Nb was studied in SCAN, where its single-crystal elastic constant C44 equals 4.9 GPa and its single-crystal elastic constant C66 equals 4.9 GPa. When it is measured, the C44 is 29 GPa (bcc, single crystal, 300 K, adiabatic).